Formula; Space group; Method; Result
Ta3Te4S2; C2/m; r²SCAN+rVV10; "shear modulus of elasticity 24.8 GPa; elastic modulus 60.0 GPa; negative ratio of transverse to axial strain 0.21; D_calc 8.22 g/cm3; bulk modulus −V(∂P/∂V) 27.0 GPa; universal anisotropy index A^U 3.2"
SrBaP2O7; Pnma; DFT-r2SCAN; "shear modulus of elasticity 30.9 GPa; elastic modulus 79.3 GPa; negative ratio of transverse to axial strain 0.29; D_calc 3.88 g/cm3; bulk modulus −V(∂P/∂V) 61.0 GPa; universal anisotropy index A^U 0.11"
PaLiCsTe4; P21/m; DFT-HSE06; calculated band gap in the presence of spin-orbit coupling 0.00 eV
RuYF6; C2/m; r²SCAN shifted to the HSE06 gap; "zero-frequency electronic refractive index 1.50; ε_inf 2.26; refractive index n (λ = 589 nm) 1.52; double refraction at long wavelengths 0.014; refractive-index anisotropy at 589 nm 0.017; photon energy hν at the 1 per micron onset of direct absorption 2.81 eV"
Mg5Pd4Sn; P4/mmm; DFT-r2SCAN; V/N 17 Å^3/atom
Sr3Ni4Cu2P6; Immm; DFT-r2SCAN; incompressibility 85 GPa
SnCrBa2O6; I4/mmm; r²SCAN+U shifted to the HSE06 gap; "refractive index for 589 nm light polarised normal to the c axis 2.39; real part of the refractive index for E ∥ c at 589 nm 2.16"
KBS2O8; P4/ncc; DFT-r2SCAN; "ab-plane effective electron mass 0.61 m₀; effective electron mass in the c direction 0.59 m₀"
RbYHg2F8; C2/m; DFT-r2SCAN; "energy above the ground-state hull 64 meV atom⁻¹; atomization energy per atom 3.82 eV/atom; D_calc 6.27 g/cm3; SOC-corrected formation energy -2.741 eV/atom"
Au3SiBi; Pmn21; DFT-r2SCAN; "plasma frequency 3.93 eV; rms band velocity at the Fermi level 7.89 ×10⁵ m/s; product of resistivity and mean free path 26.8 ×10⁻¹⁶ Ω m²; plasma frequency along the direction where it is lowest 3.49 eV; maximum Drude plasma frequency 4.69 eV; resistivity × MFP along the best axis 19.7 ×10⁻¹⁶ Ω m²"
Au2RhY5; Pbam; DFT-r2SCAN; DOS at the Fermi level 0.80 per eV per atom
C11H11BrN2O2; P21; r²SCAN+rVV10; calculated smallest direct band-gap energy E_g,dir 4.22 eV
VU2Ba3O9; P-3m1; r²SCAN+U shifted to the HSE06 gap; "calculated absorption onset relative to the band gap 0.20 eV; photon energy hν at the 10 per micron onset of direct absorption 1.99 eV; α_dir(589 nm) 30 per μm; maximum theoretical PV efficiency for a 0.5-micrometer-thick absorber (direct absorption only) 20.9 %"
Ga5Zn12Y2; R-3m; DFT-r2SCAN; "Im ε_inter at ħω = 0.5 eV 139; Im ε_inter at ħω = 0.75 eV 88; Im ε_inter at ħω = 1 eV 62; Im ε_inter at ħω = 1.25 eV 50; Im ε_inter at ħω = 1.5 eV 44; Im ε_inter at ħω = 2 eV 34"
HfZr2NiPd3As4; Pm; DFT-r2SCAN; "Hf 5d projected DOS at the Fermi level (states/eV per Hf atom) 0.14; Zr 4d projected DOS at the Fermi level (states/eV per Zr atom) 0.26; Ni 3d projected DOS at the Fermi level (states/eV per Ni atom) 0.17; Pd 4d projected DOS at the Fermi level (states/eV per Pd atom) 0.067; As 4s projected DOS at the Fermi level (states/eV per As atom) 0.005; As 4p projected DOS at the Fermi level (states/eV per As atom) 0.067"
PdNi3Zr2HfAs4; Pm; DFT-r2SCAN; "Hf 5d projected DOS at the Fermi level (states/eV per Hf atom) 0.23; Zr 4d projected DOS at the Fermi level (states/eV per Zr atom) 0.26; Ni 3d projected DOS at the Fermi level (states/eV per Ni atom) 0.18; Pd 4d projected DOS at the Fermi level (states/eV per Pd atom) 0.068; As 4s projected DOS at the Fermi level (states/eV per As atom) 0.006; As 4p projected DOS at the Fermi level (states/eV per As atom) 0.067"
Cu3Se2; R32; DFT-r2SCAN; minimum Cu–Se interatomic distance 2.45 Å
C10H17NO5S; C2; r²SCAN+rVV10; V/N 8 Å^3/atom
Au4Mg2YBa; R-3m; DFT-r2SCAN; "real part of the dielectric function at 633 nm -7.5; imaginary part of the dielectric function at 633 nm 11"
C6H5NO2S3; P21/c; r²SCAN with spin–orbit coupling; "valence-band spin splitting 0.00 meV; valence-band linear Rashba/Dresselhaus spin-splitting coefficient 0.00 eV Å; SOC-induced conduction-band spin splitting 0.00 meV; spin-splitting parameter α of the conduction band 0.00 eV Å"
VRb3F6; P-1; DFT-HSE06; calculated smallest direct band-gap energy E_g,dir 3.72 eV
PaLi2Rb2S4; C2/m; r²SCAN+rVV10; electron effective mass 6.70 m₀
Ti3Mo2In; P4/mmm; DFT-r2SCAN; "occupation n_5p per In atom 2.5; In 5p-band center vs. E_F (occupied states) -2.61 eV"
Ta6MoMn5; Cmmm; DFT-r2SCAN; "unscreened intraband plasma energy 4.57 eV; lowest unscreened intraband plasma energy over electric-field directions 4.28 eV; energy of the lowest plasmon mode 22.95 eV; absorptance averaged over the solar spectrum in the opaque limit 42 %; luminous transmittance of a 10 nm thick film 10 %; spectral width of the indefinite-permittivity range 0.00 eV"
C3H8BrNPd; P21/c; r²SCAN+rVV10 shifted to the HSE06 gap; "principal refractive index at 589 nm (53° from a) 1.75; index of refraction for b-polarized light (589 nm) 1.84; principal refractive index at 589 nm (axis inclined 26° to c) 2.02"
Cs2LiCuCl4; Fddd; r²SCAN+rVV10 shifted to the HSE06 gap; "n (E ∥ a, λ = 589 nm) 1.70; index of refraction for b-polarized light (589 nm) 1.69; real part of the refractive index for E ∥ c at 589 nm 1.68"
Ga2Zn3Cu4; R-3m; DFT-r2SCAN; "spectral width of the indefinite-permittivity range 0.00 eV; mean interband ε″ (800–2500 nm) 29"
C14H13BrN2O2S; P-1; r²SCAN+rVV10 shifted to the HSE06 gap; "photon energy hν at the 1 per micron onset of direct absorption 3.75 eV; calculated absorption onset relative to the band gap 0.04 eV; photon energy hν at the 10 per micron onset of direct absorption 3.75 eV; α_dir(589 nm) 0.00 per μm; maximum theoretical PV efficiency for a 0.5-micrometer-thick absorber (direct absorption only) 0.4 %"
Cd2RhF8; C2/m; DFT-r2SCAN; "effective density of states at the valence band edge at 300 K 1.7e+21 per cm³; energy offset ΔE to the next same-spin valence band 0.26 eV; absolute VBM↑–VBM↓ separation 0.28 eV"
Cs6HF5; C2/m; r²SCAN+rVV10; V_zz(H) 0.00 ×10²¹ V/m²
Pt3CoO6; Cmmm; r²SCAN+U shifted to the HSE06 gap; "n (E ∥ a, λ = 589 nm) 3.10; index of refraction for b-polarized light (589 nm) 3.18; real part of the refractive index for E ∥ c at 589 nm 2.70"
Mg6Ir5In; Cmmm; DFT-r2SCAN; "plasma frequency 4.80 eV; rms band velocity at the Fermi level 7.06 ×10⁵ m/s; product of resistivity and mean free path 16.3 ×10⁻¹⁶ Ω m²; plasma frequency along the direction where it is lowest 3.85 eV; maximum Drude plasma frequency 5.36 eV; resistivity × MFP along the best axis 13.7 ×10⁻¹⁶ Ω m²"